Computed values

[RPBE on rescaled r2SCAN geometries] cubic CoSi2 [Fm-3m], freestanding (100) thin film (t = 0.71 nm), 5 atomic planes, Si termination on each side, ordered N adsorption on the top surface at 7.1 atoms nm⁻²: N(E_F) per atom of the conductor = 0.404 states/(eV atom)
[r²SCAN] tetragonal WSi2 [I4/mmm], freestanding nanowire (growth direction [001], diameter 1.28 nm), wire stoichiometry W25Si50, 75 atoms in the 1D unit cell: electronic density of states at the Fermi energy, N(E_F) = 0.365 states/(eV atom)
[r²SCAN] orthorhombic NiSi [Pnma], freestanding (010) thin film (t = 0.67 nm), slab of 4 atomic layers, ordered N adlayer (3.5 atoms/nm²) on the top surface: N(E_F) per atom of the conductor = 0.283 states/(eV atom)
[RPBE on rescaled r2SCAN geometries] cubic Al3Sc [Pm-3m], freestanding (111) thin film (t = 1.42 nm), number of atomic layers N = 6: electronic density of states at the Fermi energy, N(E_F) = 0.402 states/(eV atom)
[GGA-PBEsol] Rh2Si in the amorphous state, from a melt-quench simulation (remark: a learned potential made the glass): D(E_F) = 0.74 states/(eV atom), energy above the Pnma crystal = 0.191 eV/atom
[PBEsol on rescaled r2SCAN geometries] tetragonal CuAl2 [I4/mcm], freestanding nanowire (growth direction [100], diameter 0.43 nm), wire stoichiometry Al4Cu2, 6 atoms in the 1D unit cell (remark: partly reconstructed from the ideal cut): electronic density of states at the Fermi energy, N(E_F) = 0.347 states/(eV atom)
[r2SCAN on PBEsol geometries] RhSi [Pnma], randomly placed Si atoms on Rh sites, 6.0 per 100 lattice sites, or 12% of the Rh sites (remark: a cell changed shape, which a film might not allow): electronic density of states at the Fermi energy, N(E_F) = 0.23 states/(eV atom)
[GGA-PBEsol] hexagonal Pd2Si [P-62m], Pd randomly substituted for Si, defect-to-lattice-site ratio 3.2:100, corresponding to 10% of the silicon positions (remark: many defects may have changed form on relaxing): electronic density of states at the Fermi energy, N(E_F) = 0.33 states/(eV atom)
[r2SCAN on PBEsol geometries] cubic TaC [Fm-3m], F randomly substituted for C, defect-to-lattice-site ratio 2.9:100, corresponding to 6% of the carbon positions: electronic density of states at the Fermi energy, N(E_F) = 0.30 states/(eV atom)
[PBEsol on rescaled r2SCAN geometries] cubic RuAl [Pm-3m], freestanding (100) thin film (t = 1.04 nm), 7 atomic planes, top and bottom surfaces terminated by aluminum: electronic density of states at the Fermi energy, N(E_F) = 0.531 states/(eV atom)
[r²SCAN] cubic Ir [Fm-3m], freestanding (111) thin film (t = 3.11 nm), slab of 14 atomic layers, ordered H adlayer (7.8 atoms/nm²) on the top surface: N(E_F) per atom of the conductor = 0.980 states/(eV atom)
[r²SCAN] NiAl [Pm-3m], free-standing 0.46 nm diameter [100] nanowire, 4 atoms per repeat, as Al2Ni2 (remark: the relaxation wasn't fully converged; magnetic here, unlike the bulk, perhaps spuriously; its moments gain little, and may vanish with more k-points): electronic density of states at the Fermi energy, N(E_F) = 0.705 states/(eV atom)
[r²SCAN] cubic Rh [Fm-3m], freestanding nanowire (growth direction [100], diameter 0.83 nm), 15 atoms per unit cell (remark: magnetic here, unlike the bulk, perhaps spuriously; functionals differ widely on its moments; a lower magnetic state may have been missed): electronic density of states at the Fermi energy, N(E_F) = 1.23 states/(eV atom)
[PBEsol + non-self-consistent spin-orbit coupling on rescaled r2SCAN geometries] tetragonal MoSi2 [I4/mmm], freestanding (001) thin film (t = 0.39 nm), 3 atomic planes, both surfaces ending in Si 1.29 Å above the adjacent Mo plane as cut (remark: the relaxation wasn't fully converged; functionals differ widely on its moments; run without spin, though it may be magnetic): electronic density of states at the Fermi energy, N(E_F) = 1.42 states/(eV atom)
[LDA on PBEsol geometries] cubic V3Si [Pm-3n], Si randomly substituted for V, defect-to-lattice-site ratio 6.2:100, corresponding to 8% of the vanadium positions: electronic density of states at the Fermi energy, N(E_F) = 0.96 states/(eV atom)
[PBEsol on rescaled r2SCAN geometries] cubic Ta [Im-3m], freestanding (110) thin film (t = 0.47 nm), number of atomic layers N = 2: electronic density of states at the Fermi energy, N(E_F) = 1.66 states/(eV atom)
[r²SCAN] cubic RhAl [Pm-3m], freestanding nanowire (growth direction [110], diameter 1.52 nm), wire stoichiometry Al29Rh29, 58 atoms in the 1D unit cell (remark: magnetic here, unlike the bulk, perhaps spuriously; its moments gain little, and may vanish with more k-points): electronic density of states at the Fermi energy, N(E_F) = 0.235 states/(eV atom)
[r²SCAN] tetragonal NbAs [I41md], freestanding nanowire (growth direction [100], diameter 1.25 nm), wire stoichiometry Nb12As12, 24 atoms in the 1D unit cell (remark: partly reconstructed from the ideal cut; magnetic here, unlike the bulk, perhaps spuriously; functionals differ widely on its moments; its moments gain little, and may vanish with more k-points): electronic density of states at the Fermi energy, N(E_F) = 0.459 states/(eV atom)
[LDA on PBEsol geometries] cubic ZrN [Fm-3m], O randomly substituted for N, defect-to-lattice-site ratio 12.0:100, corresponding to 24% of the nitrogen positions: electronic density of states at the Fermi energy, N(E_F) = 0.33 states/(eV atom)
[GGA-PBEsol] rhombohedral Al5Mo [R-3c], antisite mixing between the sublattices, degree of long-range order η = 0.74, 1 for perfect order, 0 for a random alloy: electronic density of states at the Fermi energy, N(E_F) = 0.34 states/(eV atom), excess energy per atom over the defect-free crystal = 0.076 eV atom⁻¹
[GGA-PBEsol] cubic CoSi [P213], randomly distributed Si vacancies, 24% Si-site defects, equivalent to 12.0 in every 100 lattice sites, spins initialized ferromagnetically: electronic density of states at the Fermi energy, N(E_F) = 0.79 states/(eV atom)
[r²SCAN] TiSi2 [Fddd], free-standing 0.43 nm thick (001) film, with a the shortest axis and c the longest, 2 atomic layers: electronic density of states at the Fermi energy, N(E_F) = 0.870 states/(eV atom)
[PBEsol + non-self-consistent spin-orbit coupling on rescaled r2SCAN geometries] cubic RuSi [Pm-3m], freestanding nanowire (growth direction [100], diameter 0.57 nm), wire stoichiometry Ru3Si3, 6 atoms in the 1D unit cell: electronic density of states at the Fermi energy, N(E_F) = 0.587 states/(eV atom)
[r2SCAN on PBEsol geometries] amorphous Cu65P35, melt-quenched (remark: a learned potential made the glass): D(E_F) = 0.30 states/(eV atom)